Computed values

We ran r²SCAN+U on orthorhombic LuFeO3 (#62) and found that its E_form is -2.84 eV per atom.

When C14 HfAl2 is calculated with r²SCAN+rVV10, the theoretical density is 7.58 g/cc, the energy above the convex hull of competing phases is -52 meV per atom, the atomization energy per atom is 5.24 eV per atom and the DOS at the Fermi level is 0.28 per eV per atom. When HfAl2 (P63/mmc) is measured, the density is 7.532 g/cm³ (X-ray).

When NiSi16N31 (#146) is calculated with r²SCAN, the theoretical density is 4.34 g/cc, the energy above the convex hull of competing phases is 516 meV per atom and the atomization energy per atom is 5.23 eV per atom.

When the (102) surface of NbPd2Zn (P4/mmm) (slab: large) is calculated with RPBE, the E_ad of C using RPBE is 1.90 eV, the *CH3 adsorption energy ΔE from RPBE is 0.28 eV and the relative adsorption energy E_ad(C) − E_ad(CH3) at the RPBE level is 1.62 eV.